DFT results

amorphous In-Ga-Zn-O (In:Ga:Zn = 2:3:1), Zn atom (bonded to 4 O; to 5 O without the defect; 2.54 Å from the defect) at interstitial H (charge -1; as a hydroxyl; nearest metals Zn at 2.5 Å, Ga at 2.6 Å, In at 2.8 Å, In at 2.9 Å and In at 3.0 Å) by DFT (r2SCAN) (remark: such values missed their lab check; a learned potential made the glass; metals trap two of the electrons, and in HSE06 such forms are almost never as stable as charge +1; includes a lasting rearrangement of the glass; the sign means little, as η is near 1) → quadrupole coupling C_Q of ⁶⁷Zn 22.2 MHz, field-gradient asymmetry η 0.96
SiH₄(ads) → SiH₃(ads) + H(ads) on Mo(110) at an O precoverage of 8.0 nm⁻², 1.12 nm² of surface per periodic cell by RPBE//rev-vdW-DF2 (remark: the layer rearranges into a higher form than its reference, and a lower one may exist; an adsorbed state may be short-lived; it may split as it lands; the top lies below the separated reactants or products) → activation barrier from the adsorbed reactant 0.02 eV
vacuum-separated Hf₀.₅Zr₀.₅O₂ (110) slab containing 6 cation planes and constructed from the tetragonal structure (space group P42/nmc), hkl relative to a 3.6 Å × 3.6 Å × 5.2 Å cell, alternating Hf and Zr cation planes, each surface covered with 1 HCl per 26 Å² cell by one-shot HSE06 on r2SCAN+rVV10 orbitals and geometries (remark: not checked against measurements) → energy of the crystal that it was cut from relative to the bulk monoclinic (P21/c) phase 125.9 meV per cation
reaction Ir(C2H4)2Cp(g) + 49/2 H2O2(g) → Ir(s) + 9 CO2(g) + 31 H2O(g) by rev-vdW-DF2 (remark: this method missed its lab check, putting depositions too far uphill) → electronic reaction energy -77.23 eV, reaction free energy with each gas at 1 bar (200 °C) -86.97 eV, reaction free energy with each gas at 1 bar (300 °C) -88.90 eV, reaction free energy with each gas at 1 bar (400 °C) -90.78 eV